Simulation summary

Cr3Re (P4/mmm) was studied in DFT (PBEsol), where its softest optical mode frequency at q = 0 (negative if unstable) equals 112.5 1/cm.
Within PET-OMat-S (machine-learned potential), Pd3Ni5Ge2Si2 (P3m1, #156) is found to have a softest optical mode frequency at q = 0 (negative if unstable) of 49.27 1/cm.
Within DFT (LDA), ordered InTe0.25Se0.25S0.5 (P3m1, #156) is found to have a softest optical mode frequency at q = 0 (negative if unstable) of 20.18 1/cm.
FeCoB2 (Amm2, #38) was studied in SevenNet-0 (machine-learned potential), where its softest optical mode frequency at q = 0 (negative if unstable) equals 182.8 1/cm.